DFT-LDA predicts that BaSrZr$_2$O$_6$ in Pmm2 (uniaxial [001] strain of -3%) has a calculated minimum vertical band gap of 3.293 eV.